Computed values

When the reaction [C4H10O2Si]H* + Hf(NMe2)4 → [C4H10O2Si]Hf(NMe2)3* + HNMe2 (Hf(NMe2)4 = tetrakis(dimethylamido)hafnium) at a full inhibitor layer of butyltrihydroxysilane (bound by Si(nBu)(OH)3 + H* → SiC4H11O2* + H2O; 2.8 per nm²), less one molecule per cell, on amorphous SiO2 surface with an OH density of 4.1 nm⁻² (1.45 nm² supercell, gas pressure 10 Pa) is calculated with transition-state theory on ωB97M-V//r2SCAN+rVV10 (remark: not checked against measurements; from a constrained structure, not a true saddle; one patch of a glass that a learned potential made; the slab has a lower form; with estimated vibrations), the log10(net TOF / s⁻¹) at 150 °C, without competing reactions is 4.1, the log10(net TOF / s⁻¹) at 250 °C, without competing reactions is 4.0 and the log10(net TOF / s⁻¹) at 350 °C, without competing reactions is 3.0. We ran transition-state theory on optB88-vdW//r2SCAN+rVV10 on the reaction Mo(MeCp)(CO)2(NO) → Mo(MeCp)(CO)(NO)* + CO (Mo(MeCp)(CO)2(NO) = dicarbonyl(methylcyclopentadienyl)(nitrosyl)molybdenum) at a full inhibitor layer of acetic acid (bound by AcOH + NH2* → C2H3O2* + NH3; 4.3 per nm²) on amorphous Si3N4 surface with 4.3 NH2 nm⁻² and 4.3 NH nm⁻² (1.16 nm² supercell, gas pressure 10 Pa) (remark: not checked against measurements; an unconfirmed saddle; its edge-sharing tetrahedra may be unusually reactive; one patch of a glass that a learned potential made; the slab has a lower form; with estimated vibrations) and found that its log10(net TOF / s⁻¹) at 150 °C, without competing reactions is -21.6, its log10(net TOF / s⁻¹) at 250 °C, without competing reactions is -17.8 and its log10(net TOF / s⁻¹) at 350 °C, without competing reactions is -15.2.